DFT results

We ran r2SCAN meta-GGA on rhombohedral Y4MgRu2Cu in R-3m and found that its g(E_F) is 0.68 per eV per atom.
We ran r2SCAN meta-GGA on rhombohedral AgGa2Al2 in R-3m and found that its g(E_F) is 0.35 per eV per atom.
We ran r2SCAN meta-GGA on trigonal Mg7Ag2In in P3m1 and found that its g(E_F) is 0.35 per eV per atom.
When orthorhombic La3Y13 in Amm2 is calculated with r2SCAN meta-GGA, the g(E_F) is 1.04 per eV per atom.